Computed values

crystal & case & theory & remark & Zn-O bond length (min) [angstrom] & longest Zn–O bond length [angstrom] & substrate–adsorbate bond distance d(Zn–Cl) [angstrom] \\
\hline
pristine am-InGaZnO$_4$ surface & surface Zn atom (bonded to 3 O, and to Cl of the adsorbate; 1.6 Å below the adsorbate-free surface's top heavy atom) beside intact adsorbed TaCl5, coverage 0.86 per nm² & r2SCAN+rVV10 & one small patch, and a learned potential made the glass; partly dissociated, with a bond stretched by over 18%; a bond of the surface opens & 1.90 & 2.04 & 2.30 \\